With r²SCAN+rVV10, we obtain for a surface Cu atom (bonded to O, and to N of the adsorbate; 0.4 Å below the adsorbate-free surface's top heavy atom) beside reacted SiH2(NEt2)2 (split into C8H21N2Si (on Cu and O) and H (on Cu)) on bare Cu2O(111) (coverage 0.81 per nm²) (remark: another termination may be more stable; the surface is metastable, as it has a lower form; includes a rearrangement of the slab; other products may be lower) a bond length Cu-O of 1.84 Å and a bond length Cu-N (to the adsorbate) of 1.96 Å.